DFT results

decomposition of adsorbed CH2C(C)CO to adsorbed CH2CC and adsorbed CO on the Ru(10-15) surface was studied in rev-vdW-DF2, where its C-C distance in the transition state (breaking bond) equals 1.72 Å, its magnitude of the transition state's imaginary frequency (rigid slab) equals 352 cm-1, its net Bader charge on the adsorbate in the transition state equals -0.93 e and its zero-point correction to the forward barrier equals -0.05 eV.